Relaxed structures from a DFT study of P on C's site at the C core of the 30° Shockley partial in SiC (F-43m)

They can include metastable forms and reference structures, such as a clean host or a free molecule. Learned potentials proposed many of the starting structures, and made any amorphous part.

The defect in the dipole's cell (C287PSi288, charge +1), relaxed in r2SCAN:
576
Lattice="16.4965 -15.1155 0.7512 15.6266 15.1155 -0.6638 0 0 12.3218" pbc="T T T"
C 9.611 7.235 -0.275
Si 20.345 5.346 -0.168
C 20.325 7.227 -0.173
Si 11.408 7.858 -0.191
Si 22.096 7.858 -0.231
C 11.424 9.75 -0.169
C 16.861 2.199 -0.057
Si 13.283 2.827 -0.094
Si 18.625 2.832 -0.081
C 13.227 4.713 -0.144
C 18.577 4.716 -0.125
Si 15.01 5.339 -0.123
C 14.99 7.226 -0.133
Si 16.771 7.851 -0.129
C 16.776 9.74 -0.104
Si 13.218 10.372 -0.108
Si 18.553 10.362 -0.125
C 18.591 12.257 -0.073
Si 11.633 0.31 0.033
C 13.263 12.261 -0.037
Si 15.056 12.898 -0.017
C 9.846 -0.344 0.095
Si 9.968 -2.231 0.225
Si 20.635 -2.186 0.178
C 22.521 -5.328 0.316
C 8.209 -2.865 0.335
C 24.323 -2.758 0.332
Si 8.235 -4.78 0.351
Si 24.316 -4.678 0.385
C 6.46 -5.381 0.45
Si 4.749 -2.25 0.538
C 4.887 -0.345 0.616
Si 26.15 -2.172 0.652
Si 3.093 0.309 0.708
C 31.658 -0.322 0.847
Si 29.914 0.32 0.898
C 3.251 2.204 0.906
Si 5.055 2.852 0.947
C 26.306 -0.285 0.955
C 5.099 4.733 1.041
Si 26.525 2.892 1.138
C 26.548 4.764 1.172
Si 6.906 5.331 1.179
Si 8.711 7.88 1.238
C 8.79 2.183 1.316
C 24.754 2.347 1.257
C 10.533 4.717 1.327
Si 22.997 5.383 1.284
C 22.986 7.251 1.291
Si 10.589 2.839 1.381
Si 21.275 2.844 1.4
C 15.908 4.711 1.425
C 21.238 4.727 1.364
Si 12.325 5.344 1.38
Si 17.681 5.337 1.415
C 12.309 7.231 1.363
C 17.657 7.219 1.407
Si 19.429 7.838 1.379
Si 14.097 7.855 1.404
C 14.107 9.744 1.431
C 19.419 9.717 1.402
Si 15.892 10.37 1.446
C 23.09 -0.309 1.49
C 14.19 2.197 1.468
C 19.519 2.205 1.464
Si 15.961 2.827 1.47
C 15.932 12.261 1.505
Si 17.714 12.895 1.49
C 12.542 -0.325 1.586
C 17.849 -0.316 1.585
Si 14.297 0.312 1.564
Si 19.605 0.321 1.551
Si 24.729 0.528 1.591
C 14.397 -12.901 1.693
Si 16.177 -12.266 1.672
C 16.23 -10.378 1.731
Si 18.013 -9.746 1.742
Si 16.224 -4.718 1.739
C 16.177 -2.832 1.689
Si 12.622 -2.213 1.692
Si 17.947 -2.201 1.684
Si 9.129 0.368 1.651
Si 12.692 -9.738 1.781
C 12.694 -7.856 1.799
C 18.032 -7.858 1.764
Si 14.468 -7.231 1.766
Si 19.819 -7.23 1.798
C 14.449 -5.346 1.754
C 19.812 -5.341 1.779
Si 10.896 -4.745 1.801
Si 21.599 -4.708 1.827
C 10.863 -2.858 1.754
C 21.559 -2.821 1.762
Si 23.336 -2.157 1.784
C 23.418 -7.88 1.914
Si 9.141 -7.262 1.876
C 9.131 -5.391 1.873
C 25.222 -5.327 1.962
Si 5.559 -4.802 2.018
Si 7.347 -2.504 1.956
Si 27.027 -4.723 2.111
C 5.559 -2.932 2.059
C 27.066 -2.832 2.188
C 2.189 -0.32 2.248
Si 28.882 -2.215 2.264
Si 0.433 0.318 2.307
Si 5.469 0.409 2.259
C 29.028 -0.322 2.419
Si 27.295 0.323 2.507
C 5.919 2.232 2.515
C 27.379 2.223 2.647
P 7.343 -0.443 2.661
Si 25.662 5.388 2.732
Si 7.804 2.771 2.782
Si 23.893 2.948 2.825
C 7.808 4.676 2.764
C 23.879 4.801 2.815
Si 9.61 5.332 2.84
C 9.609 7.234 2.806
C 22.167 2.225 2.94
C 13.229 4.714 2.937
Si 20.344 5.343 2.913
C 14.99 7.225 2.947
C 20.323 7.223 2.907
Si 22.095 7.847 2.853
Si 11.407 7.86 2.891
C 11.422 9.754 2.912
Si 22.227 0.333 3.04
C 11.508 2.191 2.961
C 16.859 2.198 3.024
Si 13.286 2.831 2.988
Si 18.623 2.83 2.999
C 18.576 4.714 2.955
Si 15.011 5.34 2.958
Si 16.769 7.849 2.952
C 16.771 9.737 2.977
Si 13.218 10.374 2.975
Si 18.545 10.357 2.959
C 18.568 12.247 3.01
C 13.262 12.266 3.047
C 15.184 -0.318 3.128
C 20.491 -0.308 3.118
Si 11.696 0.305 3.131
Si 16.946 0.313 3.109
Si 15.06 12.899 3.066
C 17.057 -12.902 3.197
Si 18.849 -12.268 3.209
C 13.506 -2.835 3.245
C 18.858 -2.83 3.248
Si 15.273 -2.203 3.215
C 9.988 -0.356 3.208
Si 13.528 -12.266 3.254
C 13.569 -10.376 3.304
C 18.906 -10.379 3.277
Si 20.699 -9.753 3.333
Si 15.347 -9.748 3.281
C 15.357 -7.86 3.301
Si 11.803 -7.233 3.35
Si 17.137 -7.232 3.301
C 11.781 -5.351 3.341
C 17.124 -5.345 3.287
Si 13.553 -4.721 3.293
Si 18.905 -4.716 3.303
Si 10.004 -2.262 3.308
Si 20.633 -2.192 3.263
C 10.029 -7.854 3.411
C 20.722 -7.86 3.351
Si 22.518 -7.234 3.428
C 22.523 -5.327 3.396
C 24.332 -2.749 3.409
C 6.464 -5.399 3.533
Si 8.262 -4.844 3.457
Si 24.319 -4.675 3.465
C 8.281 -3.014 3.456
Si 4.7 -2.241 3.631
Si 26.179 -2.185 3.73
C 4.704 -0.33 3.775
Si 3.01 0.324 3.847
C 31.669 -0.32 3.932
C 26.418 -0.318 4.047
Si 29.91 0.318 3.988
Si 24.774 0.527 3.956
C 3.226 2.215 3.999
Si 5.039 2.85 4.065
C 5.093 4.731 4.14
Si 26.538 2.9 4.22
C 26.553 4.769 4.248
C 24.783 2.341 4.342
Si 6.903 5.328 4.268
Si 8.709 7.878 4.32
C 8.787 2.145 4.398
C 10.527 4.705 4.406
C 21.237 4.729 4.445
Si 22.996 5.387 4.375
C 12.306 7.227 4.443
C 22.986 7.255 4.38
C 7.377 -0.496 4.528
C 19.516 2.206 4.544
Si 10.575 2.817 4.463
Si 21.271 2.846 4.484
C 15.908 4.712 4.506
Si 12.319 5.338 4.46
Si 17.683 5.339 4.496
C 17.66 7.224 4.487
Si 19.435 7.847 4.46
Si 14.095 7.853 4.485
C 14.107 9.742 4.511
C 19.432 9.731 4.48
Si 15.891 10.368 4.528
C 23.198 -0.273 4.596
Si 19.594 0.321 4.638
C 14.188 2.197 4.552
Si 15.96 2.827 4.553
C 15.932 12.259 4.59
Si 17.713 12.893 4.581
C 12.541 -0.324 4.704
C 17.843 -0.317 4.664
Si 9.041 0.286 4.704
Si 14.297 0.312 4.664
C 14.396 -12.902 4.774
Si 16.178 -12.27 4.754
C 16.23 -10.38 4.811
Si 18.015 -9.749 4.823
C 18.034 -7.859 4.844
Si 14.469 -7.23 4.845
C 14.45 -5.346 4.832
Si 16.224 -4.718 4.818
C 16.176 -2.833 4.767
C 21.576 -2.807 4.842
Si 12.621 -2.211 4.787
Si 17.945 -2.201 4.764
Si 12.695 -9.735 4.859
C 12.695 -7.855 4.877
Si 19.821 -7.23 4.88
C 19.816 -5.338 4.86
Si 10.895 -4.741 4.897
Si 21.606 -4.701 4.908
C 10.861 -2.853 4.861
Si 23.365 -2.139 4.872
C 23.416 -7.882 4.997
Si 9.141 -7.259 4.98
C 9.133 -5.391 4.996
C 25.22 -5.328 5.044
Si 7.362 -2.336 4.96
Si 5.575 -4.771 5.091
C 5.589 -2.89 5.121
Si 27.025 -4.725 5.197
Si 5.764 0.294 5.247
C 27.061 -2.834 5.281
Si 28.875 -2.209 5.351
C 2.171 -0.327 5.372
Si 0.428 0.318 5.413
C 29.004 -0.315 5.517
Si 27.248 0.336 5.603
C 5.98 2.166 5.586
C 27.378 2.23 5.731
C 7.813 4.667 5.844
Si 25.663 5.375 5.811
Si 7.814 2.753 5.861
Si 23.898 2.903 5.894
C 23.884 4.774 5.89
Si 9.609 5.325 5.92
C 9.609 7.23 5.887
Si 22.096 7.866 5.933
C 11.489 2.184 6.045
C 22.163 2.225 6.016
C 13.223 4.709 6.017
C 18.578 4.717 6.036
Si 15.007 5.338 6.039
Si 20.346 5.348 5.993
C 14.99 7.225 6.028
C 20.326 7.231 5.988
Si 11.406 7.855 5.971
Si 16.771 7.852 6.033
C 11.423 9.748 5.992
Si 18.557 10.366 6.039
Si 22.26 0.343 6.103
C 16.862 2.199 6.104
Si 13.275 2.823 6.07
Si 18.625 2.833 6.08
C 16.778 9.741 6.057
Si 13.218 10.37 6.054
C 13.263 12.26 6.125
C 18.598 12.259 6.09
Si 15.056 12.897 6.145
C 15.2 -0.32 6.21
C 20.505 -0.303 6.181
Si 11.611 0.304 6.222
Si 16.953 0.314 6.19
C 17.054 -12.902 6.284
Si 13.526 -12.265 6.337
Si 18.846 -12.267 6.298
C 13.517 -2.841 6.325
C 18.859 -2.828 6.326
Si 15.279 -2.205 6.296
Si 20.635 -2.186 6.338
C 9.824 -0.346 6.313
C 13.569 -10.375 6.384
C 18.903 -10.379 6.365
Si 20.697 -9.751 6.422
Si 15.346 -9.747 6.362
C 15.357 -7.859 6.381
C 20.72 -7.859 6.435
Si 11.806 -7.24 6.429
Si 17.137 -7.231 6.381
C 11.791 -5.36 6.421
C 17.124 -5.344 6.366
Si 13.559 -4.725 6.373
Si 18.905 -4.715 6.382
Si 9.959 -2.226 6.4
C 10.037 -7.874 6.491
Si 22.516 -7.235 6.509
C 22.521 -5.329 6.477
Si 8.226 -4.751 6.54
Si 24.316 -4.678 6.547
C 8.195 -2.834 6.546
C 24.323 -2.759 6.493
C 6.459 -5.373 6.615
Si 4.76 -2.242 6.713
Si 26.15 -2.173 6.813
C 4.925 -0.346 6.816
Si 3.126 0.309 6.901
C 31.655 -0.323 7.012
C 26.305 -0.285 7.116
Si 29.912 0.319 7.061
C 3.254 2.203 7.071
Si 5.065 2.82 7.133
C 5.102 4.715 7.211
Si 26.525 2.891 7.299
C 26.549 4.762 7.332
Si 6.905 5.325 7.344
C 24.754 2.347 7.417
Si 22.998 5.385 7.445
Si 8.709 7.877 7.399
C 8.752 2.126 7.492
Si 10.557 2.799 7.548
C 10.52 4.694 7.489
C 21.239 4.729 7.524
Si 12.315 5.332 7.541
C 12.304 7.223 7.524
C 22.987 7.254 7.452
Si 19.434 7.848 7.54
C 14.189 2.196 7.628
C 19.52 2.206 7.625
Si 15.96 2.827 7.631
Si 21.276 2.845 7.561
C 15.908 4.712 7.586
Si 17.682 5.34 7.576
C 17.66 7.224 7.568
Si 14.094 7.851 7.565
C 14.106 9.741 7.592
C 19.43 9.729 7.564
Si 15.892 10.369 7.607
C 17.851 -0.316 7.745
C 23.089 -0.309 7.65
Si 14.297 0.311 7.726
Si 19.606 0.321 7.712
C 15.932 12.26 7.666
Si 17.717 12.896 7.652
Si 16.176 -12.267 7.836
C 16.178 -2.833 7.85
Si 17.948 -2.201 7.845
C 12.547 -0.328 7.75
Si 24.729 0.528 7.752
C 14.396 -12.901 7.855
C 16.229 -10.378 7.893
Si 12.693 -9.739 7.941
Si 18.013 -9.747 7.904
C 18.031 -7.858 7.925
Si 14.468 -7.231 7.927
C 14.451 -5.347 7.914
C 19.812 -5.342 7.941
Si 16.225 -4.718 7.899
C 10.866 -2.861 7.918
C 21.559 -2.821 7.923
Si 12.621 -2.214 7.854
Si 23.336 -2.157 7.945
Si 8.937 0.264 7.905
C 12.695 -7.857 7.959
Si 9.142 -7.259 8.038
Si 19.818 -7.231 7.961
C 9.134 -5.391 8.037
Si 10.897 -4.743 7.963
Si 21.599 -4.708 7.988
C 23.417 -7.883 8.076
C 25.221 -5.329 8.123
Si 5.574 -4.771 8.182
C 5.579 -2.9 8.232
Si 7.339 -2.301 8.186
Si 27.026 -4.725 8.272
C 27.065 -2.833 8.349
Si 28.881 -2.216 8.425
C 2.191 -0.322 8.411
Si 0.437 0.317 8.469
Si 5.718 0.295 8.458
C 29.025 -0.323 8.58
Si 27.293 0.323 8.668
C 5.955 2.181 8.684
C 7.342 -0.49 8.76
C 27.379 2.223 8.808
Si 7.798 2.766 8.945
C 7.809 4.675 8.925
Si 25.663 5.386 8.891
Si 23.893 2.947 8.985
C 23.879 4.801 8.975
Si 9.607 5.327 8.999
C 9.609 7.231 8.966
Si 22.096 7.854 9.012
C 11.505 2.186 9.121
C 22.167 2.225 9.101
Si 13.281 2.828 9.147
C 13.227 4.712 9.097
C 18.577 4.715 9.115
Si 15.009 5.339 9.118
Si 20.345 5.345 9.073
C 14.99 7.225 9.108
C 20.325 7.226 9.068
Si 11.406 7.857 9.051
Si 16.769 7.85 9.112
C 16.773 9.737 9.138
C 11.422 9.752 9.073
Si 13.217 10.373 9.135
Si 18.548 10.361 9.118
Si 22.227 0.333 9.201
C 16.86 2.199 9.183
Si 18.624 2.831 9.159
C 18.569 12.248 9.172
C 13.261 12.265 9.207
Si 15.058 12.899 9.225
C 15.189 -0.318 9.287
C 20.491 -0.308 9.278
Si 11.679 0.302 9.278
Si 16.948 0.313 9.269
C 17.059 -12.903 9.358
Si 13.527 -12.266 9.415
Si 18.854 -12.27 9.371
C 18.905 -10.38 9.439
Si 15.346 -9.747 9.442
C 17.124 -5.344 9.448
C 13.51 -2.837 9.405
C 18.858 -2.829 9.409
Si 15.275 -2.204 9.376
Si 20.633 -2.192 9.424
C 9.983 -0.364 9.351
C 13.569 -10.376 9.465
Si 20.701 -9.759 9.495
C 15.357 -7.86 9.462
C 20.722 -7.863 9.513
Si 11.804 -7.235 9.51
Si 17.137 -7.231 9.462
C 11.785 -5.353 9.501
Si 13.556 -4.722 9.453
Si 18.904 -4.715 9.463
Si 9.996 -2.255 9.467
C 10.031 -7.858 9.568
Si 22.517 -7.235 9.589
C 22.523 -5.328 9.557
Si 8.258 -4.824 9.603
Si 24.319 -4.675 9.626
C 8.279 -2.999 9.599
C 24.331 -2.749 9.57
C 6.467 -5.393 9.694
Si 4.704 -2.233 9.79
Si 26.178 -2.185 9.891
C 4.733 -0.334 9.906
Si 3.042 0.322 9.986
C 31.664 -0.32 10.088
Si 29.907 0.318 10.147
Si 24.773 0.527 10.117
C 26.417 -0.318 10.209
C 3.236 2.213 10.157
Si 5.055 2.829 10.213
C 5.098 4.719 10.297
Si 26.538 2.9 10.381
C 26.553 4.768 10.409
Si 6.904 5.328 10.425
C 7.373 -0.503 10.516
C 24.782 2.341 10.502
Si 22.996 5.386 10.535
C 22.987 7.253 10.538
Si 8.709 7.878 10.479
C 8.791 2.149 10.551
Si 10.575 2.816 10.619
Si 21.272 2.846 10.644
C 10.529 4.705 10.567
C 21.237 4.729 10.605
Si 12.32 5.338 10.62
C 12.307 7.227 10.604
C 17.661 7.224 10.648
Si 19.435 7.848 10.619
Si 14.095 7.853 10.645
C 19.432 9.731 10.641
C 14.19 2.197 10.71
C 19.516 2.206 10.705
Si 15.962 2.828 10.712
C 15.909 4.713 10.666
Si 17.683 5.34 10.656
C 14.106 9.742 10.672
Si 15.891 10.368 10.687
C 15.93 12.258 10.749
Si 17.71 12.892 10.735
C 12.547 -0.325 10.848
C 17.843 -0.316 10.825
C 23.198 -0.273 10.757
Si 9.009 0.277 10.794
Si 14.3 0.313 10.817
Si 19.595 0.321 10.799
C 14.395 -12.902 10.935
Si 16.178 -12.269 10.913
C 16.176 -2.833 10.929
Si 12.623 -2.212 10.943
Si 17.945 -2.2 10.925
C 16.229 -10.379 10.972
Si 12.695 -9.735 11.02
Si 18.014 -9.748 10.982
C 12.695 -7.855 11.038
C 18.033 -7.859 11.005
Si 14.468 -7.23 11.006
Si 19.82 -7.228 11.038
C 14.45 -5.346 10.993
C 19.816 -5.337 11.02
Si 16.224 -4.717 10.979
C 10.866 -2.856 11.016
C 21.576 -2.807 11.003
Si 23.365 -2.139 11.033
Si 9.143 -7.263 11.132
C 9.137 -5.397 11.138
Si 10.898 -4.742 11.052
Si 21.606 -4.701 11.068
Si 7.36 -2.312 11.071
C 23.416 -7.881 11.157
C 25.22 -5.328 11.204
Si 5.577 -4.768 11.248
C 5.591 -2.89 11.281
Si 27.025 -4.725 11.357
C 27.061 -2.833 11.442
Si 5.79 0.283 11.358
Si 28.875 -2.209 11.511
C 2.169 -0.326 11.507
Si 0.426 0.318 11.562
C 29.004 -0.315 11.677
C 5.991 2.162 11.75
Si 27.248 0.337 11.764
C 27.378 2.231 11.893
Si 7.823 2.765 12.005
C 7.816 4.675 12.002
Si 25.662 5.375 11.972
Si 23.898 2.903 12.054
C 23.884 4.774 12.05
Si 9.613 5.332 12.077
C 11.499 2.191 12.202
C 22.163 2.225 12.176
C 20.505 -0.303 12.343
Si 22.26 0.343 12.264
C 17.055 -12.901 12.441
Si 18.846 -12.266 12.449
C 15.198 -0.319 12.369
Si 16.952 0.314 12.351
Si 13.526 -12.265 12.497
C 13.568 -10.375 12.546
C 18.904 -10.378 12.523
Si 15.346 -9.747 12.522
C 15.357 -7.859 12.543
Si 17.137 -7.231 12.542
C 17.124 -5.344 12.528
Si 13.558 -4.724 12.534
Si 18.905 -4.714 12.543
C 13.517 -2.84 12.485
C 18.859 -2.828 12.487
Si 15.279 -2.205 12.457
Si 20.696 -9.747 12.571
C 10.035 -7.873 12.65
C 20.72 -7.856 12.591
Si 11.806 -7.24 12.59
C 11.79 -5.36 12.581
Si 22.516 -7.233 12.668
